Simulation summary

BaMoSe₃ (#221) | r²SCAN+rVV10 | formation energy -1.0 eV/atom
ordered Mg₀.₅Cd₀.₅GeAs₂ (#5), C2 configuration | r²SCAN | formation energy -0.3 eV/atom
Te7O6F30 (R-3) | r²SCAN+rVV10 | formation energy -2.0 eV/atom
ordered ZnSe₀.₁S₀.₁Te₀.₈ (#21) | r²SCAN (remark: doubtful: it includes the strain energy of another functional's geometry) | formation energy -0.6 eV/atom